{"formula": "monoclinic HfO2", "sg": "P2_1/c", "case": "Ir_Hf defect, spin magnetic moments of 1 and 0 μB in charge states -4 and -5, respectively, metastable in charge state -5", "xc": "HISS", "remark": "one charge is never the lowest (negative U); an unsure charge correction; such barriers missed their lab check, and real ones can be far lower", "classical barrier to electron trapping by the defect in charge state -4, from configuration-coordinate curves [eV]": 0.14, "electron capture barrier from Marcus theory (initial charge state -4) [eV]": 0.14}